{"compound": "Hf3TaMo4C8", "space_group": "P63/mmc", "system": "compare: mixture", "method": "DFT (LDA)", "LDA equilibrium volume [Å³ per atom]": 10.65, "LDA-calculated formation enthalpy ΔHf at 0 K [eV atom⁻¹]": -0.578}
{"compound": "HfB4O8(011) surface", "space_group": "Pnma, orthorhombic", "method": "DFT-r2SCAN", "ionization potential (IP) [eV]": 7.88}
{"compound": "ScInAl2O6", "space_group": "Pmc21, orthorhombic", "method": "DFT-r2SCAN", "rigidity modulus [GPa]": 122, "E-modulus [GPa]": 311}
{"compound": "TlCuCd2S4", "space_group": "Pmn21", "method": "r2SCAN+rVV10", "rigidity modulus [GPa]": 19, "E-modulus [GPa]": 52}